Calculated properties

Ca5Ga2N4 (Cmce), at 600 K by r²SCAN → frequency below which heat is carried (50%) 60 cm-1, frequency below which heat is carried (90%) 194 cm-1
CaY2SnO6 (R3) by r²SCAN (remark: signs depend on the cell's orientation) → second-harmonic coefficient (d11) 0.79 pm/V, second-harmonic coefficient (d22) -0.60 pm/V, second-harmonic coefficient (d33) -0.46 pm/V, second-harmonic coefficient (d31) 0.34 pm/V